{"formula": "beta-trisilicon tetranitride", "case": "As replacing Si, charge 0, spin 1/2, about Cs symmetry, nucleus: As with 4 N at 1.84 to 1.93 Å, part of the defect and with the most spin", "xc": "DD-PBE0 on HSE06 geometries", "remark": "this charge is never the stable one", "⁷⁵As NQCC [MHz]": -53.0, "net spin within the atom's Voronoi cell [electrons]": 0.299}
{"formula": "Cu", "sg": "Fm-3m", "case": "randomly placed interstitial N atoms, 5.8 per 100 lattice sites", "xc": "DFT (PBEsol)", "ρ [g/cc]": 8.99, "volumetric strain with respect to the ideal crystal with an equal number of sites (error bar of at least 0.5 percentage points) [%]": 5.0}
{"formula": "monoclinic (P21/c) ZrO2 with Mg on 3.12% of the cation sites and compensating vacancies on 1.56% of the O sites", "case": "clamped to the polar phase's (001) plane at -3% biaxial strain, in its own lowest orientation, one quasi-random Zr31MgO63 cell", "xc": "DFT (PBEsol)", "remark": "not checked against measurements", "ΔE vs. polar Pca21 film [meV per formula unit]": -37.3}
{"formula": "N on Se's site in free-standing monolayer 1T-SnSe2", "xc": "HSE06 hybrid DFT", "remark": "such sites, shapes and spins missed their lab check", "total spin magnetisation (q = +2) [μ_B]": 1, "minimum N–Se distance for defect charge +2 [Å]": 1.79, "Bader charge on N (q = +2) [e]": -1.23, "total spin magnetisation (q = +1) [μ_B]": 0.0, "minimum N–Se distance for defect charge +1 [Å]": 1.85, "Bader charge on N (q = +1) [e]": -1.30}
{"formula": "vapor-phase Si(OH)2 splitting into neutral Si(OH) and OH fragments", "xc": "B2GP-PLYP-D3(BJ)//ωB97X-D3(BJ)", "remark": "not checked against measurements", "D_0 [eV]": 5.32}
{"formula": "polar orthorhombic (Pca21) ZrO2 with Ti on 6.25% of the cation sites", "case": "(001) film at -2% biaxial strain, one quasi-random Zr30Ti2O64 cell, uniform polarization reversal through the tetragonal structure", "xc": "r2SCAN+rVV10", "remark": "not checked against measurements", "activation barrier for ferroelectric switching [meV per formula unit]": 46.6, "ΔE(reversed − initial), same dopant site occupancy [meV per formula unit]": 2.6, "½ΔP on switching, c-axis component [μC/cm²]": 61.4}
{"formula": "B2 BeCu", "case": "(001) surface orientation, [100] transport direction, no grain boundaries, purely diffuse surface scattering", "xc": "r2SCAN + a Boltzmann size-effect model", "remark": "not checked against measurements; its bulk resistivity comes from a calculation that missed its lab check", "ρ(295 K) of a square wire, w = h = 5 nm [μΩ-cm]": 13.0, "ρ(295 K) of a square wire, w = h = 10 nm [μΩ-cm]": 8.66, "ρ(295 K) of a square wire, w = h = 20 nm [μΩ-cm]": 6.34}
{"formula": "Si(100)-(2×1) surface made up of H–Si–Si–OH dimers with all OH groups on one side of the row", "case": "band of the antisymmetric C-H stretch of CH3 bonded to C (6 modes per cell) at the reacting site after the step O-H* + Hf(NEtMe)4 → O-Hf(NEtMe)3* + HNEtMe, lateral cell size 1.2 nm²", "xc": "r2SCAN+rVV10", "remark": "not checked against measurements; this method's intensities are noisy on Si and Ge, and weak ones by twofold or more; the product may have lower forms", "IR intensity per cell with the field normal to the surface [km/mol]": 75}
{"formula": "aqueous-phase deprotonation step [PtCl3(OH)(H2O)2] → [PtCl3(OH)2(H2O)]⁻ + H⁺", "xc": "PBE0-D3(BJ)/SMD//B3LYP-D4 with no outer waters and a literature proton hydration energy", "remark": "the same calculation in ωB97M-V/SMD missed its lab check; the method's mean absolute error on like measurements is 4.1 log units; a species may have a lower form", "−log Ka at 25 °C": 2.2}
{"formula": "Sn on Ga's site with added F near the interface of amorphous Al2O3 on amorphous InGaZnO4", "case": "0.6 Å into the amorphous InGaZnO4 from interface 1", "xc": "r2SCAN meta-GGA", "remark": "one site in one model; shallow levels aren't counted", "charge state stable throughout the band gap of amorphous InGaZnO4 [e]": 0.00}
{"formula": "Ru(0001) slab with H adatoms in threefold fcc sites at full monolayer coverage", "case": "C atom (in C9H24NO3Si, which has no bond to the surface; bonded to 3 H and C; one of 3 alike) of reacted (3-aminopropyl)triethoxysilane (turned into C9H24NO3Si (with H from the slab, with no bond to the surface)), adsorbate coverage of 0.63 per nm²", "xc": "PBEsol ΔSCF on r2SCAN+rVV10 geometries", "remark": "its lab check passed, but had no case like this; other products may be lower; the hole is probably overscreened in this small cell", "C 1s binding energy (referenced to the Fermi level, calibrated to one measured line) [eV]": 285.22}
{"formula": "the gas-phase reaction WO(OEt)4 → WO(OEt)3 + OEt", "xc": "a collision-limit estimate on PBE0-D3(BJ)", "remark": "not checked against measurements", "upper-limit estimate of log10(k∞ / s⁻¹) at T = 200 °C": -17.6, "upper-limit estimate of log10(k∞ / s⁻¹) at T = 300 °C": -10.8, "upper-limit estimate of log10(k∞ / s⁻¹) at T = 400 °C": -6.1}
{"formula": "diamond(100)-(2×1), with one H on each dimer atom", "case": "band of the bend of CH bonded to three C (the higher in wavenumber of 2 such; 24 modes per cell), 1.0 nm² cell", "xc": "r2SCAN+rVV10", "harmonic frequency ω of the band's lowest-frequency mode [1/cm]": 1206, "highest harmonic frequency in the band [1/cm]": 1294}
{"formula": "*SiH4 → *SiH3 + *H on Rh(111) predosed with chlorine to 4.0 atoms nm⁻²", "case": "simulation cell of 1.01 nm² in the surface plane", "xc": "r2SCAN+rVV10//rev-vdW-DF2", "remark": "the same calculation in rev-vdW-DF2 missed its lab check on clean surfaces' barriers; any barrier to entering the layer is left out; no saddle was found on the path; the slab's lower magnetic state isn't used; further bonds break past the saddle", "energy of the highest point on the proposed path relative to the gas-phase reactant [eV]": -0.52}
{"formula": "cubic BAs", "sg": "F-43m", "case": "interstitial Li, charge +1", "xc": "DFT (PBEsol)", "on-site IFC of Li (isotropic) [eV/Å²]": 7.4}
{"formula": "amorphous organosilica (SiCOH) with a quarter of its siloxane linkages replaced by Si-CH2-Si (represented by Si32C16O48H32)", "case": "one Ar atom, diffusion bottleneck in a single cell, its center 1.65 Å from the closest atom of the guest-free glass, closest contact d(Ar–H) = 2.33 Å", "xc": "rev-vdW-DF2 on r2SCAN+rVV10 geometries", "remark": "not checked against measurements; the glass is a bond-switching model", "activation energy for permeation, from the gas phase to the top of the easiest path through the glass [eV]": 0.37, "Ea for diffusion (highest transition state on the easiest route through the glass vs. the most stable site) [eV]": 0.60}